regular Si-O bond near the HfO2/Si(001) interface, 0.1 Å into the Si from interface 2, the lower (001) face of Si against HfO2, total charge 0, reaction: Si-O + H2 → Si-H + H-O by HISS (remark: one path at one site in one model; the products have a lower arrangement; not checked against measurements) => energy of the reaction-path end point relative to the neutral site and H2 at infinite separation 1.90 eV
amorphous InGaZnO4 of low density (4.75 g/cm³), O atom (of a hydroxyl; neighbours Ga at 1.96 Å (which has 4 O), In at 2.20 Å (6 O), In at 2.49 Å (6 O); H at 0.982 Å; 0.98 Å from the defect) at interstitial H (charge +1; as a hydroxyl; nearest metals Zn at 2.4 Å, Ga at 2.5 Å, Ga at 2.6 Å, In at 2.8 Å and In at 3.0 Å) by LAK with a full core hole on r2SCAN geometries (remark: such values missed their lab check; a learned potential made the glass; includes a lasting rearrangement of the glass) => O K-edge absorption onset shift relative to the same atom without the defect 2.10 eV, O K-edge XANES centroid shift (same atom, with defect minus without) 1.35 eV
La_Nb substitutional defect in amorphous NbN, average over sites by RPBE on r2SCAN geometries (remark: not checked against measurements; a learned potential made the glass; only 2 sites gave a value; sites were chosen for an easy hop of the host's atom) => ΔE‡ for the hop into a neighboring Nb vacancy 0.69 eV, relative activation energy for vacancy hopping vs Nb (barrier difference less binding) -1.41 eV
hydroxylated monoclinic HfO2 (001) facet with 7.6 μ-OH groups per nm², reacted NF3 (split into NO (with O from the slab, on O) and 3 × F (on Hf)), at a coverage of 0.95/nm² by r2SCAN on r2SCAN+rVV10 geometries (remark: other products may be lower) => adsorbate-induced VL shift vs. the surface before adsorption 0.05 eV
bare (0001)-oriented ruthenium surface, surface Ru atom (bonded to H and 9 Ru, and to C and Si of the adsorbate; 0.1 Å above the adsorbate-free surface's top heavy atom; one of 2 alike) beside the adsorbed product of the step SiMe3(NMe2) → SiMe3* + NMe2*, at a coverage of 0.99/nm² by r2SCAN ΔSCF on r2SCAN+rVV10 geometries (remark: its lab check passed, but had no case like this; the product may have lower forms) => binding energy of the Ru 3d5/2 photoemission line (zero at the Fermi level, calibrated using one measured line) 279.74 eV, ΔE_B(Ru 3d5/2) relative to the substrate line -0.26 eV, Ru 3d5/2 CLS in the initial-state approximation, relative to the substrate peak -0.21 eV, final-state (screening) contribution to the Ru 3d5/2 binding energy shift from the substrate line -0.05 eV
Ti(OiPr)4 adsorbed on chlorinated rutile TiO2(110), with 2.6 terminal Cl and 2.6 bridging Cl per nm², intact molecule, surface coverage 0.44 nm^-2 by r2SCAN+rVV10 (remark: partly dissociated, with a bond stretched by over 18%; a bond of the surface opens) => shortest bond from adsorbate Ti to surface Cl 2.67 Å, shortest bond from adsorbate O to surface Ti 1.90 Å, largest Δd(Ti-O) on adsorption 0.445 Å, largest Δd(C-O) on adsorption 0.080 Å, largest Δd(C-H) on adsorption -0.021 Å
beta-silicon nitride, Ge–P complex (Ge_Si–P_Si), global-minimum configuration found for each charge state by HSE06 (remark: not checked against measurements) => change in defect formation energy at -1.5% volumetric strain under hydrostatic deformation, charge state -1, Fermi level at the VBM 138 meV, change in defect formation energy at +1.5% volumetric strain under hydrostatic deformation, charge state -1, Fermi level at the VBM -148 meV, strain-induced shift in formation energy under -2% in-plane biaxial strain on (001), q = -1, E_F = E_VBM 471 meV, strain-induced shift in formation energy under +2% in-plane biaxial strain on (001), q = -1, E_F = E_VBM -576 meV, ΔE_form (-1% strain, uniaxial stress ∥ [100], q = -1, E_F at VBM, most stable orientation) 24 meV, ΔE_form (+1% strain, uniaxial stress ∥ [100], q = -1, E_F at VBM, most stable orientation) -111 meV
SiC [P63mc], recoiling Si atom, 4H polytype, on one of the polytype's inequivalent sites, bonded to 4 C, 192-atom cell at 0 K, kicked about 3° off [0001], 3° from pointing at a bonded neighbour, on a line that passes 0.1 Å from the C atom 1.9 Å ahead, one trajectory after a recoil of 61.6 eV by r2SCAN molecular dynamics => PKA kinetic energy at t = 36.92 fs 0.24 eV, PKA kinetic energy at t = 56.14 fs 0.15 eV, PKA kinetic energy at t = 82.6 fs 0.18 eV, PKA kinetic energy at t = 123.22 fs 1.51 eV, PKA kinetic energy at t = 183.95 fs 0.84 eV, PKA kinetic energy at t = 276.5 fs 0.68 eV
magnesium oxide [#225], Mn replacing Mg (Mn_Mg), spin magnetic moments of 4 and 5 μB in charge states +1 and 0, respectively by DD-r2SCAN (remark: such values missed their lab check) => E_em for electron capture at q = +1 (vertical, if radiative) 3.31 eV, vertical photoionization energy for electron emission from charge state 0 6.95 eV, vertical emission energy for radiative capture of a hole by the defect in charge state 0 1.67 eV, vertical photoionisation energy for hole release from charge state +1 5.32 eV
bare GaAs(110), C atom (in C2H5; bonded to 3 H and C) of reacted GaEt3 (split into C4H10Ga (on As) and C2H5 (on Ga)), coverage 0.74 per nm² by r2SCAN ΔSCF on r2SCAN+rVV10 geometries (remark: not checked against measurements; other products may be lower) => BE(C 1s) − BE(C 1s of C bonded to 3 H and C in gaseous GaEt3) -1.03 eV, initial-state part of the C 1s shift (relative to C bonded to 3 H and C in gaseous GaEt3) 0.50 eV, final-state contribution to the C 1s core-level binding-energy shift relative to C bonded to 3 H and C in gas-phase GaEt3 -1.53 eV
interstitial H in amorphous In2O3 (in cells of 150 atoms), independent structural model 6 with 150 atoms by HISS + transition-state theory with r2SCAN prefactors (remark: a learned potential made the glass; the activation energy is too high, to judge by measurements on In-Ga-Zn oxides) => log10 of the defect diffusivity in cm²/s, charge +1, 100 °C -21.5, log10 of the defect diffusivity in cm²/s, charge +1, 200 °C -17.2, log10 of the defect diffusivity in cm²/s, charge +1, 300 °C -14.3, log10 of the defect diffusivity in cm²/s, charge +1, 400 °C -12.3
palladium [#225], one bromine atom captured by a single vacancy, Br coordinated by 12 Pd, vacancy formation energy included, Br referenced to gas-phase Br2 by PBEsol on rescaled r2SCAN geometries (remark: not checked against measurements; run without spin, though r2SCAN would give the crystal moments) => heat of solution without zero-point correction 1.05 eV, solution energy including r2SCAN zero-point energy 1.05 eV